* free-standing HfO2 slab (parent phase: tetragonal P42/nmc, orientation: (110), cation layers: 8), orientation given for a 3.6 × 3.6 × 5.2 Å bulk cell, uncapped film at its equilibrium in-plane lattice constants, areas referred to the as-cut film: r²SCAN+rVV10 (remark: not checked against measurements) eff. coordination no., cation layer 1 from the surface, avg. of both faces 4.8, eff. coordination no., cation layer 2 from the surface, avg. of both faces 6.3, eff. coordination no., cation layer 3 from the surface, avg. of both faces 7.0, eff. coordination no., cation layer 4 from the surface, avg. of both faces 7.0
* slab model of the monoclinic Hf0.5Zr0.5O2 (-101) surface (P21/c, free-standing, 6 cation layers), bare, with alternating planes of hafnium and zirconium: r²SCAN+rVV10 (remark: not checked against measurements) eff. coordination no., cation layer 1 from the surface, avg. of both faces 4.8, eff. coordination no., cation layer 2 from the surface, avg. of both faces 6.8, eff. coordination no., cation layer 3 from the surface, avg. of both faces 7.0